First-principles data

| crystal | symmetry | case | method | remark | result |
|---|---|---|---|---|---|
| Ti2W2N3 | I4/mmm | - | HSEsol | - | density of states within about 0.2 eV of the Fermi level 0.265 states/eV per atom |
| V4ZnInN2 | P-6m2 | - | DFT-PBEsol | - | density of states within about 0.2 eV of the Fermi level 0.738 states/eV per atom; shear modulus (Hill average) 106.5 GPa; Young's modulus (Hill average) 266.0 GPa; elastic constant C11 320.9 GPa; elastic constant C12 85.99 GPa; elastic constant C13 120.3 GPa |
| CaSc2TiO6 | R-3 | - | DFT-PBEsol | - | lowest optical phonon at the zone centre (negative if imaginary) 159.2 cm⁻¹; mean electronic relative permittivity 4.342; long-wavelength refractive index (mean over directions) 2.084; birefringence (extraordinary less ordinary index) -0.380 |
| Rh6ZnGaSn4 | P6/mmm | - | DFT-PBEsol | - | lowest optical phonon at the zone centre (negative if imaginary) -102.3 cm⁻¹ |
| wurtzite beryllium sulfide | - | +2% biaxial strain parallel to (0001), zero out-of-plane strain | PET-MAD-S 1.6 (machine-learned potential) | - | energy relative to the unstrained cell 8.538 meV/atom; mean in-plane stress, positive in tension 4.525 GPa |
| ordered Al0.25In0.75S2 | Cm | - | rVV10 | - | electron effective mass 0.21 m_e |
| Ti2SnN | R-3m | cell parameters taken from Ti2GeN | LAK | - | density of states within about 0.2 eV of the Fermi level 0.758 states/eV per atom; mean Fermi velocity 3.802 10⁵ m/s |
| BaCuAlSi2 | I-4m2 | +1.6% uniaxial deformation along [001] | r²SCAN+SOC | - | volume 20.0 Å³/atom |
| ordered InP0.2Sb0.8 | R3m | - | PET-OMAD-S (machine-learned potential) | - | bulk modulus 44 GPa |
| AuCd | R-3m | - | SCAN+rVV10 | - | calculated band gap 0.00 eV |
| CsRbWF6 | P3m1 | - | DFT-PBEsol | - | lowest optical phonon at the zone centre (negative if imaginary) 49.64 cm⁻¹ |
| V2Pt | Fmmm | cell parameters taken from V2Ni | DFT-PBEsol | - | lowest optical phonon at the zone centre (negative if imaginary) 101.6 cm⁻¹ |
| CaFe2Si2 | I4/mmm | -1% uniaxial deformation along [100] | DFT (LDA) | - | density of states within about 0.2 eV of the Fermi level 0.918 states/eV per atom; spin polarisation near the Fermi level -54.66 %; largest spin moment on one atom 1.369 μB |
| CrB-type zirconium monosilicide | - | - | SOGGA | without LO-TO splitting | highest zone-center phonon 417 cm-1 |
| TaZnGaAl | I-4m2 | - | DFT (r2SCAN) | - | calculated band gap 0.00 eV |
| CsNa2Sc3Se6 | Cm | - | DFT-PBEsol | doubtful | hole mass (harmonic mean over directions) 0.438 m_e |